Task: estimate the vdW-DF-cx result for iron zinc lead oxide (FeZnPb2O6) (space group R3, rhombohedral) (+3% strain along [0001], no Poisson relaxation).
Answer: calculated energy band gap 0.00 eV

Task: estimate the DFT (r2SCAN) result for Cr3Re4 intermetallic (space group I4/mmm, tetragonal) ([100]–[001] shear strain: +0.75%).
Answer: calculated energy band gap 0.00 eV